MnPt4 (I4/m) was studied in r2SCAN, where its magnetic moment per atom equals 1.09 μ_B/atom.